At the HSEsol level, RhBr<sub>3</sub> (C2/m, monoclinic) (at 4 GPa) shows a calculated energy band gap of 2.4 eV.
Experimentally, unstrained Cu3N (anti-ReO3, Pm-3m) has an optical gap of 1.92 eV (UV-vis absorption). At the HISS level, cubic Cu<sub>3</sub>N (+2.25% equibiaxial strain in (001), other strain components zero) shows a calculated energy band gap of 1.4 eV.
According to DD-r2SCANH, YHOSe (P2<sub>1</sub>/m, monoclinic) (-1.5% isotropic strain within the (001) plane) has a calculated energy band gap of 3.7 eV.
When MoRh2 (ε, hexagonal, P63/mmc) is measured, the band gap is 0 eV (a metal, no gap). At the DFT-LDA level, MoRh2 (Cmcm) shows a calculated energy band gap of 0.0 eV.